Calculations on Ru5Ir4(0001) (R-3m) with r²SCAN yield a specific surface energy of 2.2 J m-2.
With r²SCAN, we obtain for CrB-type ZrAl(041) a specific surface energy of 1.9 J m-2.
With r²SCAN, we obtain for HgCd7Al8Sb8Te8(110) (P1) a specific surface energy of 0.5 J m-2.
With r²SCAN, we obtain for Hf6CN2(2-1-11) (P-31m) a specific surface energy of 1.8 J m-2.
With r²SCAN, we obtain for CeRu4Sb12(100) (Im-3) a specific surface energy of 0.9 J m-2.
Calculations on the (021) surface of Ca3Au2Bi2 (Cmmm) with r²SCAN yield a specific surface energy of 0.6 J m-2.
With r²SCAN, we obtain for the (012) surface of Y4Fe3Al16 (Pm) a specific surface energy of 1.4 J m-2.
Calculations on the (110) surface of HfRhCu2 (I4/mmm) with r2SCAN+rVV10 yield a specific surface energy of 2.5 J m-2.